First-principles data

## MgZrPdCu (space group F-43m, #216)
DFT-r2SCAN results
average DOS within approximately ±0.2 eV of the Fermi level: 0.728 states/eV per atom
Fermi-surface average of v_F: 4.310 10⁵ m/s
direction-averaged Drude plasma frequency: 4.973 eV
direction-averaged ρλ: 9.771 10⁻¹⁶ Ω m²

## Ir4PdPt3 (space group I4/mmm)
DFT-HSE06 results
remark: without LO-TO splitting
highest-frequency Γ mode without LO–TO splitting: 229 cm⁻¹

## Ba2SrCa (space group Pmmm, #47)
DFT-PBEsol results
average DOS within approximately ±0.2 eV of the Fermi level: 1.163 states/eV per atom
Fermi-surface average of v_F: 3.066 10⁵ m/s
G_H: 7.40 GPa
modulus of elasticity (Hill average): 18.25 GPa
direction-averaged Drude plasma frequency: 2.608 eV
direction-averaged ρλ: 25.96 10⁻¹⁶ Ω m²

## Pt4GaSn (space group P4/mmm, #123)
DFT-HSE06 results
remark: doubtful
average DOS within approximately ±0.2 eV of the Fermi level: 0.250 states/eV per atom

## LaScNi2Al2 (space group P-3m1)
HISS+SOC results
theoretical band-gap energy: 0.00 eV

## CdSe (cadmium selenide) (space group I4/m, #87)
CAM-B3LYP results
theoretical E_g^dir: 3.992 eV
measured: CdSe (P63mc): band gap = 1.7 eV (bulk)

## TaPtCu (space group P-6m2, #187)
MACE-MPA-0 (machine-learned potential) results
lowest zone-center optical phonon frequency (negative if imaginary): 61.83 cm⁻¹

## Ba2ScSnO6 (space group Fm-3m, #225)
DFT-PBEsol results
enthalpy of formation: -2.66 eV per atom